## BeCu2GeS4 (No. 5)
DFT-r2SCAN results
volume: 17.1 Å³ per atom

## La2BiO2 (I4/mmm), Cd substituting for Bi, 1 in 5
HSE12s results
density of states within about 0.4 eV of the Fermi level: 0.194 states/eV per atom

## Mg2Ni9Sc (No. 166)
DFT (LDA) results
density of states within about 0.4 eV of the Fermi level: 1.085 states/eV per atom
spin polarisation near the Fermi level: -3.64 %
largest spin moment on one atom: 0.054 μB

## Al2B4N3P3 (C222), neutral N vacancy (next to 2 B), 48-atom cell, from the pure elements
DFT-HSE06 results
remark: doubtful: it includes the strain energy of another functional's geometry
defect formation energy: 3.88 eV

## Hg8S3Se6Te3Zn4 (No. 8)
DFT-PBEsol results
volume: 27.1 Å³ per atom

## MoSe6VW (No. 8), 2D slab, number of layers: 1
DFT (LDA) results
density of states within about 0.2 eV of the Fermi level: 0.380 states/eV per atom
spin polarisation near the Fermi level: 0.92 %
largest spin moment on one atom: 0.582 μB

## HgS2Zn (No. 33), (010) surface, slab thickness = 7.9 Å
DFT (LDA) results
electron affinity: 4.66 eV

## AlInCu (Ima2)
DFT-r2SCAN results
remark: doubtful: two programs disagree under PBEsol
refractive index at 589 nm: 3.199

## MoS4V (No. 8), 2D slab, number of layers: 1
r2SCAN+D3(BJ) results
energy of formation: -0.97 eV per atom

## In3Sc2 (No. 83), (100) surface, slab thickness = 17.7 Å
DFT-r2SCAN results
density of states within about 0.2 eV of the Fermi level: 0.681 states/eV per atom

## CaP2Ru2 (No. 139), neutral missing Ca atom, 25-atom supercell, elemental reference states
DFT-HSE06 results
remark: doubtful: it includes the strain energy of another functional's geometry
defect formation energy: 3.34 eV

## AlCa5Zn2 (No. 69), neutral Al antisite on the Zn site, 32-atom host supercell
vdW-DF3-opt2 results
density of states within about 0.4 eV of the Fermi level: 0.896 states/eV per atom

## Ge3Sc10Te3 (No. 189), neutral Sc antisite on the Te site, 32-atom supercell, elemental reference states
DFT-HSE06 results
remark: doubtful: it includes the strain energy of another functional's geometry
defect formation energy: 3.46 eV

## CaLa2Ni2 (Cmmm)
MACE-MPA-0 (machine-learned potential) results
lowest optical phonon at the zone centre (negative if imaginary): 48.96 cm⁻¹

## Ta5TiW6 (No. 71), (001) surface, slab thickness = 20.3 Å
HISS results
remark: doubtful: it includes the strain energy of another functional's geometry
surface energy: 3.34 J/m²

## H3Li3N2 (No. 6), substitutional S impurity at the N site (4-fold site), site fraction 1/8
DFT-r2SCAN results
mean distance from the doped site to its 2 nearest neighbours: 2.432 Å
change in volume per atom: 11.34 %

## MoRh2Co (I4/mmm)
PET-OMat-S (machine-learned potential) results
shear modulus (Hill average): 123.4 GPa
Young's modulus (Hill average): 311.6 GPa
elastic constant C11: 316.3 GPa
elastic constant C12: 164.1 GPa
elastic constant C13: 165.7 GPa
elastic constant C33: 348.0 GPa

## SrMg5P4 (P-3m1), (11-20) surface, 6.3 Å film
DFT-r2SCAN results
electron affinity: 3.20 eV

## BaF6Rh (No. 166), substitutional O impurity at the F site, x_O = 8.33%
optPBE-vdW results
density of states within about 0.4 eV of the Fermi level: 0.442 states/eV per atom
spin polarisation near the Fermi level: -34.93 %
net spin moment of the cell: 3 μB
largest spin moment on one atom: 0.929 μB

## Bi2ClGdO4 (No. 123), substitutional Sn impurity at the Bi site, 25% Sn-doped, under -3% (001) epitaxial strain
DFT-HSE06 results
remark: doubtful
largest spin moment on one atom: 6.837 μB

## ZnHgSe2 (Cm)
MACE-MPA-0 (machine-learned potential) results
energy of formation: -0.45 eV per atom

## CuHg2GaTe4 (I-4), neutral Cu interstitial, 32-atom cell, from the pure elements
DFT-PBEsol results
remark: doubtful
defect formation energy: 1.05 eV

## SrMnZrN3 (P21/m), (010) surface, 9.9 Å film
DFT-HSE06 results
remark: doubtful: it includes the strain energy of another functional's geometry
surface energy: 1.45 J/m²

## AlNiPdRh (No. 216), (110) surface, slab thickness = 6.3 Å
TM results
net moment: 0.29 μB per atom

## C2Hf3N4Zr3 (No. 156), neutral missing C atom (next to 6 Zr), 36-atom host supercell
r2SCAN+SOC results
density of states within about 0.4 eV of the Fermi level: 0.262 states/eV per atom

## Ag3RbTe2 (No. 2), substitutional Co impurity at the Ag site (next to 7 Ag and 3 Te), site fraction 1/18
DFT-r2SCAN results
remark: doubtful: the result may have an error that comes from the set-up or the analysis
mean distance from the doped site to its 10 nearest neighbours: 3.012 Å

## AgF6FeK (No. 5), (100) surface, slab thickness = 8.8 Å
optB88-vdW results
remark: doubtful: it includes the strain energy of another functional's geometry
surface energy: 0.51 J/m²

## NdO8Sc3 (No. 8)
DFT-PBEsol results
largest spin moment on one atom: 2.784 μB
energy of mixing from ScO2 and NdO2 in the C2/m structure: 54.38 meV/atom

## In3PdSc4 (No. 123), substitutional W impurity at the Sc site (12-fold site), x_W = 12.5%
MGGAC results
density of states within about 0.4 eV of the Fermi level: 0.699 states/eV per atom

## Hf5Sb3 (No. 69), neutral Hf interstitial, 32-atom host supercell, Hf-rich regime
DFT-PBEsol results
defect formation energy: 4.77 eV

## NbPt2S8Sn (No. 12), neutral Sn interstitial, 24-atom host supercell
DFT-HSE06 results
remark: doubtful: the average over energy may be far from the value at the Fermi level itself, and can even change the other way
density of states within about 0.4 eV of the Fermi level: 0.234 states/eV per atom

## AuLaSSrTe2 (No. 63), neutral missing S atom, 36-atom supercell, elemental reference states
DFT-PBEsol results
defect formation energy: 2.61 eV